r²SCAN predicts that Cu2Nb3O10 (space group Pbcn) has an energy above competing phases of 43 meV/atom and a states at Fermi level of 0.26 per eV per atom.